First-principles data

Task: estimate the DFT-PBEsol result for randomly placed P atoms on Si sites in CoSi in P213 (12.0 per 100 lattice sites, or 24% of the Si sites).
Answer: DOS at E_F 0.52 states/(eV atom)

Task: estimate the HSE06 ΔSCF on r2SCAN+rVV10 geometries result for an F atom (bonded to Si of the surface) of reacted hexafluorobutadiene (split into C4F5 (on Si) and F (on Si)) on H-terminated Si(100)-(2×1) (one H per dimer atom) (adsorption density 0.85 nm⁻²) (remark: not checked against measurements; other products may be lower).
Answer: ΔE_b(F 1s) relative to the C-bound F site in an isolated C4F6 molecule (1.35 Å from its non-H neighbor) -3.38 eV

Q: What does ωB97X-D3(BJ) give for gaseous SiS2⁻ (doublet, anion of: silicon disulfide)?
A: The Si Hirshfeld charge is 0.02 e, the Hirshfeld charge per S atom is -0.51 e, the Hirshfeld spin on Si is 0.58 and the Hirshfeld atomic spin population of each S is 0.21.

Task: estimate the DFT-r2SCAN result for Be-substituted InP (F-43m, 3.12% Be occupancy on the In site, 6.1×10²⁰ cm⁻³) (periodically repeated neutral impurity, at the pure host's r2SCAN+rVV10 lattice constants, SOC not included) (remark: not checked against measurements).
Answer: band velocity at the Fermi surface normalized to the undoped band's (corrected for the dopant array's band folding) 0.97, unfolded spectral weight at the Fermi level 97 %, beryllium admixture in the band at the Fermi energy 0.4 % and wavefunction weight of the undoped band on the replaced atom at k_F 0.8 %

Q: What does DFT-r2SCAN give for WC-type TaN (r2SCAN-optimized geometry) (remark: its Fermi surface is small, so slight doping could change this greatly)?
A: The Sharvin conductance per unit area through the (0001) plane is 0.0231 ×10¹⁵ S/m², the Sharvin conductance per unit area through the (10-10) plane is 0.0347 ×10¹⁵ S/m², the Sharvin conductance per unit area through the (11-20) plane is 0.0347 ×10¹⁵ S/m² and the Sharvin conductance per unit area through the (10-11) plane is 0.0304 ×10¹⁵ S/m².

Task: estimate the a collision-limit estimate on PBE0-D3(BJ) result for the gas-phase reaction YCp2Et → YCp2 + Et (remark: not checked against measurements).
Answer: upper-bound log10 k(p→∞) at 200 °C, with k in s⁻¹ -9.8, upper-bound log10 k(p→∞) at 300 °C, with k in s⁻¹ -4.7 and upper-bound log10 k(p→∞) at 400 °C, with k in s⁻¹ -1.1

Q: What does DFT-HSE06 give for a defect pair of P on the C site and a C-site vacancy in 4H-SiC in P63mc (4H polytype, charge 0, spin 1/2, on the hexagonal site of C and the quasi-cubic site of C, about Cs symmetry, nucleus: C with 4 Si at 1.88 to 1.92 Å, 1.92 Å from the atom with the most spin, mean of 2 alike) (remark: this charge is never the stable one)?
A: The smallest-magnitude principal component of the carbon-13 HFC tensor is 26.6 MHz, the A(¹³C) principal value (second largest in magnitude) is 27.0 MHz, the principal ¹³C hyperfine coupling constant of largest magnitude is 48.6 MHz and the core contribution to A_iso(¹³C) is -7.48 MHz.

Q: What does DFT-r2SCAN give for a Ga atom (bonded to 5 O; 3.63 Å from the defect) at interstitial H (charge -1; as a hydroxyl; nearest metals Ga at 2.4 Å, In at 2.6 Å, Ga at 2.7 Å, Zn at 2.8 Å and In at 3.3 Å) in a-InGaZnO4 (remark: not checked against measurements; a learned potential made the glass; it may ionize in a larger cell; metals trap two of the electrons, and in HSE06 such forms are almost never as stable as charge +1; without the cell's charged background, about 0.2 eV higher per unit of positive charge; with the core hole its sign may differ)?
A: The ΔE_B(Ga 1s, initial state) with respect to the pristine-film Ga average is -0.07 eV and the initial-state Ga 1s core-level binding energy shift relative to the same atom in the defect-free structure is -0.11 eV.

Task: estimate the LDA + Kubo-Greenwood on PBEsol geometries result for randomly distributed Al vacancies in Al5W in P6322 (8% of Al sites, equivalent to 6.2 per 100 total lattice sites, no thermal vibrations, isotropic average) (remark: not checked against measurements; many defects may have changed form on relaxing).
Answer: ρ_0 139 μΩ cm and residual resistivity per unit defect concentration 22 μΩ cm per % of sites

Task: estimate the r2SCAN+rVV10//rev-vdW-DF2 result for AlH(CH3)(ads) on (Al,Ni)-terminated NiAl(110) with Cl preadsorbed at 7.5 nm⁻² (in-plane cell area 0.94 nm²) (remark: the same calculation in rev-vdW-DF2 missed its lab check on clean surfaces).
Answer: formation energy relative to Al(s) and CH4(g) -0.99 eV and shift in adsorption energy vs. the clean surface (positive if weaker) -0.32 eV

Q: What does ωB97M(2) with measured sublimation enthalpies give for the reaction of IrH(CO)4(g) with 9/2 O3(g) to give Ir(s), 4 CO2(g), 9/2 O2(g) and 1/2 H2O(g) (remark: the same calculation in ωB97M-V missed its lab check)?
A: The heat of reaction at 298 K (ΔH) is -18.90 eV.

Task: estimate the DFT (LDA) result for tetragonal HfO2:Ga,Ta (P42/nmc, 12.5% Ga and 12.5% Ta relative to all cations) (zero stress, one Hf24Ga4Ta4O64 special quasirandom structure (SQS)) (remark: the same calculation in r2SCAN+rVV10 missed its lab check; the tetragonal cell is distorted, and is tetragonal only on average; the cell is held, and may deform if free; functionals disagree widely).
Answer: ε_r^S (static, mean) 35.4, smallest principal component of the clamped static dielectric tensor 18.3, second-largest principal static permittivity at constant strain 36.3 and largest principal static ε_r at constant strain 51.7

Task: estimate the rev-vdW-DF2 result for HF(ads) on CoSi2(111) with Si termination.
Answer: d(F–H) in the adsorbate 0.95 Å

Task: estimate the ωB97M-V//r2SCAN+rVV10 result for the reaction AsH3(g) → AsH2* + H* (dissociative adsorption; AsH2 goes to the Ga atom and H to the As atom) at two bonded surface atoms (bare Ga and bare As) on bare GaAs(110) surface (A = 1.35 nm² per surface cell) (remark: r2SCAN+rVV10 missed its lab check on barriers).
Answer: ΔE‡ (from the adsorbed state) 1.52 eV, energy of the transition state above the separated reactants 0.86 eV and energy barrier of the reverse step 1.59 eV

Task: estimate the HISS result for N on O's site in amorphous In-Zn oxide (In:Zn = 2:1) (at an O site originally bonded to In at 2.09 Å, In at 2.09 Å, In at 2.12 Å) (remark: a learned potential made the glass; not checked against measurements, and a related check on crystals missed; a single hole may be bound too weakly; one site in one model; includes a lasting rearrangement of the glass).
Answer: correlation energy U including structural relaxation -0.01 eV

Task: estimate the ωB97M-V//ωB97X-D3(BJ) result for the gas-phase dissociative electron attachment e⁻ + SiH2Me2 → SiHMe2⁻ + H (remark: not checked against measurements).
Answer: thermochemical threshold at 0 K 3.01 eV